formula & method & remark & binding energy for neutral defects (energy cost of separating the pair) [eV] \\
\hline
Ti_W with an adjacent S vacancy in freestanding single-layer 2H-WS2 & r2SCAN+rVV10 & not checked against measurements & 0.21 \\
W_Mo with adjacent adsorbed H in monolayer 2H-MoS2 without substrate & rev-vdW-DF2 & not checked against measurements & 0.00 \\
F substituting for Se beside an empty Se site in the other Se sublayer of an unsupported 2H-WSe2 monolayer & DFT-HSE06 & not checked against measurements & 0.28 \\